crystal  space group  case  theory  result
RuB  Immm  (010) surface, 4.9 Å thick  PBEsol  calculated band gap 0.0 eV
MgBa2SO6  Fm-3m  (110) surface, 8.2 Å thick  PBEsol  surface energy σ 1.0 J/m²